DFT results

crystal	space group	case	method	remark	result
Zn3N2	C2/m	-	PET-MAD-S 1.6 (machine-learned potential)	-	average volume per atom 10.9 Å^3/atom
tetragonal Cs2TaOBrF4	I4mm	-	SevenNet-l3i5 (machine-learned potential)	without LO-TO splitting	ω_max(Γ) 896 cm^-1
rhombohedral CaReF6	R-3	+2% biaxial strain in the (11-20) plane	HSEsol	-	largest local spin magnetic moment μ_spin 1.777 μ_B
AlBiO2	C2/m	-	r2SCAN	-	average volume per atom 13.7 Å^3/atom